Rh3CoNi12 [P4/mmm], Pt substituting for Ni (site 2 of 5), 4.17% Pt; r2SCAN+rVV10; D(E) averaged from about 0.4 eV below to about 0.4 eV above EF 1.089 states/eV per atom; DOS spin polarization near EF -66.46 %; total magnetic moment per cell 28.83 μ_B; maximum spin magnetic moment on a single atom 2.063 μ_B
SrPt4B [P6/mmm], Pd substituting for Pt (6-fold site), 1 in 24; DFT-r2SCAN; D(E) averaged from about 0.4 eV below to about 0.4 eV above EF 0.463 states/eV per atom
rhombohedral Zr2ZnGa3 [R-3m, rhombohedral], neutral zinc on the gallium site, 24 atoms/cell; r2SCAN+rVV10; D(E) averaged from about 0.4 eV below to about 0.4 eV above EF 0.474 states/eV per atom
orthorhombic HfRuNiZn [Pmmm, orthorhombic]; WC; D(E) averaged from about 0.4 eV below to about 0.4 eV above EF 0.267 states/eV per atom
tetragonal Mg2Ga9Al [P4/mmm, tetragonal], neutral magnesium-site vacancy, 24 atoms/cell; DFT-PBEsol; D(E) averaged from about 0.4 eV below to about 0.4 eV above EF 0.386 states/eV per atom
tetragonal TiAu2Sn [P4/mmm, tetragonal], neutral tin-site vacancy, 32 atoms/cell; OFR2; D(E) averaged from about 0.4 eV below to about 0.4 eV above EF 0.827 states/eV per atom
hexagonal CaPd12 [P6/mmm, hexagonal]; HISS; D(E) averaged from about 0.4 eV below to about 0.4 eV above EF 0.785 states/eV per atom
Sn7Ge2Si7 [P2], neutral Sn vacancy (site 1 of 5), 32-atom cell; DFT-HSE06 (remark: doubtful: a label or description may not fit the structure that was computed); D(E) averaged from about 0.4 eV below to about 0.4 eV above EF 0.137 states/eV per atom
orthorhombic AgPdPb8 [C222, orthorhombic]; DFT-PBEsol; D(E) averaged from about 0.4 eV below to about 0.4 eV above EF 0.454 states/eV per atom
trigonal InAuNiSn [P3m1, trigonal], neutral indium self-interstitial, 36 atoms/cell; DFT-r2SCAN; D(E) averaged from about 0.4 eV below to about 0.4 eV above EF 0.416 states/eV per atom
triclinic Pd3Bi2MnO8 [P-1, triclinic], cadmium dopant on a bismuth site, sublattice concentration 1/4; TM; D(E) averaged from about 0.4 eV below to about 0.4 eV above EF 0.095 states/eV per atom; DOS spin polarization near EF -7.72 %; total magnetic moment per cell 5.829 μ_B; maximum spin magnetic moment on a single atom 2.707 μ_B
trigonal AuSb4Te7 [P-3m1, trigonal], bismuth dopant on an antimony site (site 2 of 2), sublattice concentration 1/12; vdW-DF2 (remark: doubtful: the cells may differ in a second way, such as a distortion that only some of them made, so their differences needn't come from the stated change); D(E) averaged from about 0.4 eV below to about 0.4 eV above EF 0.470 states/eV per atom
monoclinic Ta9Re2Si16 [C2, monoclinic], intermediate pair; r2SCAN+SOC; D(E) averaged from about 0.4 eV below to about 0.4 eV above EF 0.348 states/eV per atom
MnCoSi2 [C2/m]; DFT-HSE06; D(E) averaged from about 0.4 eV below to about 0.4 eV above EF 0.156 states/eV per atom; G_VRH 112.5 GPa; Hill-averaged Young's modulus 295.3 GPa; Poisson's ratio (Voigt–Reuss–Hill average) 0.312; aggregate compressional wave velocity VP 7.702 km s⁻¹; vt (polycrystal) 4.024 km s⁻¹
tetragonal Ca2Ni4AlSi3 [P-4m2, tetragonal]; DFT-PBEsol; D(E) averaged from about 0.4 eV below to about 0.4 eV above EF 0.625 states/eV per atom
alpha′-CoFe, neutral iron on the cobalt site, 32 atoms/cell; DFT (LDA); D(E) averaged from about 0.4 eV below to about 0.4 eV above EF 0.956 states/eV per atom; DOS spin polarization near EF -64.99 %; total magnetic moment per cell 71.85 μ_B; maximum spin magnetic moment on a single atom 2.763 μ_B
orthorhombic Hf3PdNiSi3 [Amm2, orthorhombic], neutral silicon on the palladium site, 48 atoms/cell; r2SCAN+SOC; D(E) averaged from about 0.4 eV below to about 0.4 eV above EF 0.396 states/eV per atom
tetragonal SrMgAu5 [I-4m2, tetragonal], cadmium dopant on a magnesium site, sublattice concentration 1/4; OFR2; D(E) averaged from about 0.4 eV below to about 0.4 eV above EF 0.331 states/eV per atom
CrB-type strontium monogermanide, calcium dopant on a strontium site, sublattice concentration 1/16; DFT-HSE06; D(E) averaged from about 0.4 eV below to about 0.4 eV above EF 0.287 states/eV per atom
tetragonal Au4InBiSb2 [I4/mmm, tetragonal], neutral indium on the bismuth site, 32 atoms/cell; DFT-r2SCAN; D(E) averaged from about 0.4 eV below to about 0.4 eV above EF 0.443 states/eV per atom
L12 CrPt3; BEEF-vdW; D(E) averaged from about 0.4 eV below to about 0.4 eV above EF 1.146 states/eV per atom; DOS spin polarization near EF 56.63 %; maximum spin magnetic moment on a single atom 2.775 μ_B [lab value: ordered moment = 2.22 μB (for Cr, 300 K, ordered alloy)]
tetragonal Ru5Pt4 [I4/mmm, tetragonal], copper dopant on a platinum site, sublattice concentration 1/12; DFT-PBEsol; D(E) averaged from about 0.4 eV below to about 0.4 eV above EF 0.987 states/eV per atom
tetragonal Ba2ScPd4Sn3 [P-4m2, tetragonal], neutral palladium on the tin site (5-fold site), 30 atoms/cell; DFT-HSE06; D(E) averaged from about 0.4 eV below to about 0.4 eV above EF 0.509 states/eV per atom
monoclinic Sc2Ta3C4 [C2/m, monoclinic]; r2SCAN+SOC; D(E) averaged from about 0.4 eV below to about 0.4 eV above EF 0.288 states/eV per atom